Computed values

r²SCAN run on MoAs (I41md) finished: ΔHf = -0.24 eV/atom
LDA run on tetragonal HgInGaTe4 (I-4) (remark: doubtful: it includes the strain energy of another functional's geometry) finished: ΔHf = -0.22 eV/atom